DFT results

a single Mn adatom at an A step (with a square microfacet) of Hf(0001); r2SCAN+rVV10 (remark: this method missed its lab check on barriers; the search for paths was incomplete; a saddle lies slightly off the traced path; functionals disagree on its spin; the slab's magnetism may be an artefact); E_d on the upper terrace (hop mechanism) 0.067 eV; migration barrier along the step bottom, by hopping 0.433 eV; energy barrier for an adatom at the upper step edge to hop down to the lower terrace 1.040 eV; ESB for a descending hop (descent transition state relative to terrace transition state) 0.950 eV; step-edge exchange barrier for downward transport, referenced to the adatom at the upper edge 1.050 eV; ESB for descent by exchange (descent transition state relative to terrace transition state) 0.961 eV
a single Cu adatom at a B step (with a triangular microfacet) of Zn(0001); RPBE (remark: the same calculation in r2SCAN+rVV10 missed its lab check on barriers); E_d on the upper terrace (hop mechanism) 0.045 eV; migration barrier along the step bottom, by hopping 0.348 eV; energy barrier for an adatom at the upper step edge to hop down to the lower terrace 0.032 eV; ESB for a descending hop (descent transition state relative to terrace transition state) -0.012 eV; step-edge exchange barrier for downward transport, referenced to the adatom at the upper edge 0.032 eV; ESB for descent by exchange (descent transition state relative to terrace transition state) -0.012 eV
single Mn adatom at a square-microfacet (A-type) step on the Cu(111) surface; r2SCAN+rVV10 (remark: this method missed its lab check on barriers); E_d on the upper terrace (hop mechanism) 0.033 eV; migration barrier along the step bottom, by hopping 0.237 eV; energy barrier for an adatom at the upper step edge to hop down to the lower terrace 0.551 eV; ESB for a descending hop (descent transition state relative to terrace transition state) 0.552 eV; step-edge exchange barrier for downward transport, referenced to the adatom at the upper edge 0.435 eV; ESB for descent by exchange (descent transition state relative to terrace transition state) 0.435 eV
a single Pd adatom at an A step (with a square microfacet) of Co(0001); r2SCAN+rVV10 (remark: this method missed its lab check on barriers); E_d on the upper terrace (hop mechanism) 0.163 eV; migration barrier along the step bottom, by hopping 0.403 eV; energy barrier for an adatom at the upper step edge to hop down to the lower terrace 0.672 eV; ESB for a descending hop (descent transition state relative to terrace transition state) 0.525 eV; step-edge exchange barrier for downward transport, referenced to the adatom at the upper edge 0.126 eV; ESB for descent by exchange (descent transition state relative to terrace transition state) -0.022 eV